Simulation summary

Formula  Symmetry  System  Functional  Remark  Result  measured
SrCu$_{2}$GeS$_{4}$  P3$_{2}$21  uniaxially strained by +4.5% along [11$\bar{2}$0], zero transverse strain  hybrid DFT (HSE06)  -  mean distance to the nearest neighbour 2.374 Å; shortest distance from Sr to its first shell of neighbours 3.125 Å; longest distance from Sr to its first shell of neighbours 3.970 Å  -
Pb2MgSnTe4  R3m  -  DFT-PBEsol  -  density 7.149 g/cm³; mean distance to the nearest neighbour 3.107 Å; lattice constant a 4.444 Å; lattice constant c 43.51 Å; mean distance from the Mg site to its 6 nearest neighbours 3.010 Å  -
Fe$_{4}$Ge  I4/m  up-up-down spin configuration  DFT (r2SCAN)  -  magnetic moment 0.62 μB/atom  -
Zr$_{3}$Pt$_{2}$Si$_{4}$  C2/m  -  BLYP  -  density of states within about 0.2 eV of the Fermi level 0.306 states/eV per atom  -
SrCuO$_{2}$  Cmcm  uniaxial [001] strain of -1.2%  DFT (r2SCAN)  -  longest distance from Cu to its first shell of neighbours 1.945 Å; mean transverse strain 0.300 %  -
LuCo$_{2}$Ni  P4/mmm  -  PET-OMat-S (machine-learned potential)  without LO-TO splitting  highest zone-center phonon 219 cm-1  -
FeIr$_{2}$Co  Pmmn  -  DFT (r2SCAN)  doubtful  volume 12.9 Å³/atom  -
Ag$_{5}$Zn$_{2}$  I4/mmm  -  DFT (r2SCAN)  -  density of states within about 0.2 eV of the Fermi level 0.253 states/eV per atom  -
UOsGa$_{5}$  P4/mmm  -  PBEsol+SOC  -  density of states within about 0.4 eV of the Fermi level 0.829 states/eV per atom; largest spin moment on one atom 1.168 μB; largest orbital moment on one atom, in size 1.257 μB  -
MgCd$_{2}$HgTe$_{4}$  P3m1  40% unlike-species pairs, P3m1 ordering  hybrid DFT (HSE06)  -  volume 35.0 Å³/atom  -
As2SSe2  R-3m  -  HSE06+D3(BJ)  -  volume 20.6 Å³/atom  -
Hf$_{3}$SnS$_{5}$Se$_{3}$  P3m1  -  rev-vdW-DF2  -  volume 23.5 Å³/atom  -
Co3Ni2Cu2  C2/m  -  EAM (force field)  -  volume 11.3 Å³/atom  -
PdSn$_{4}$  Ccce  (001)-plane biaxial strain: +2%  DFT-PBEsol  -  mean in-plane stress, positive in tension 1.283 GPa  -
L12 FePd$_{3}$  -  -  hybrid DFT (HSE06)  -  calculated band gap 0.00 eV  band gap = 0 eV (a metal, no gap)
CrCo$_{3}$S$_{6}$  R$\bar{3}$  -  DFT-PBEsol  -  calculated band gap 0.00 eV  -